With PET-MAD-S 1.6 (machine-learned potential), we obtain for IrSnTe₄ (C2/m, No. 12) an average volume per atom of 28 A^3/atom. Calculations on a (101̄1)-oriented A-type Y₂O₃ surface (22.1 Å film) with HISS yield a theoretical band gap of 1.8 eV. In experiments on bulk Y2O3 (Ia-3), the band gap is 5.6 eV (approximate).